First-principles data

At the HSE06+D3(BJ) level, TaNb3Se2 in P4mm (+3% biaxial strain in the (001) plane, other dimensions held) shows a lowest optical phonon frequency at Γ (imaginary shown as negative) of 57.52 cm⁻¹.

At the r2SCAN meta-GGA level, C40 WSi2 (+1% uniaxial strain along [1-100]) shows a strain-induced change in total energy of 1.650 meV/atom and an axial stress under uniaxial loading (tensile positive) of 3.907 GPa.

According to r2SCAN meta-GGA, Ga3AlSb4 in P-43m (at 2 GPa) (remark: without LO-TO splitting) has an ω_max(Γ) of 331 cm⁻¹.

At the SevenNet-0 (machine-learned potential) level, FeNiZn2 in P4/mmm (remark: doubtful: it relaxed to a cell whose proportions differ from the given one's by over 8%; without LO-TO splitting) shows an ω_max(Γ) of 218 cm⁻¹.

At the WC level, TiAs in P-6m2 (-2% biaxial strain in the (0001) plane) shows a DOS near E_F (about ±0.2 eV) of 0.728 states/eV per atom, a mean magnitude of the group velocity on the Fermi surface of 2.639 10⁵ m/s, a spin polarization near the Fermi level of -17.03 % and a maximum local spin moment of 0.474 μB.

According to DFT (PBEsol), CoSb2 in I4/mcm has a lowest optical phonon frequency at Γ (imaginary shown as negative) of 73.96 cm⁻¹.

At the HSE06 hybrid DFT level, MgZnSe2 in R-3m (-1% biaxial strain in the (0001) plane) shows a computed smallest direct gap of 1.611 eV.

According to SCAN, GaAl2As3 in C222_1 has a hole effective mass (harmonic mean over directions) of 0.210 mₑ.

According to DFT (PBEsol), FePb2 in Fmmm has an atomic volume of 21.1 Å^3/atom.

At the DFT (PBEsol) level, CaCdZn2S4 in Amm2 (+1.5% uniaxial strain along [100]) shows a total (electronic + ionic) dielectric constant of 9.1.

According to DD-r²SCANH+SOC, Ag3NbS4 in I-43m has a computed VBM–CBM gap of 1.93 eV.

According to PET-OMat-S (machine-learned potential), Rb3K3TeS2Se3 in R3 (remark: without LO-TO splitting) has an ω_max(Γ) of 348 cm⁻¹.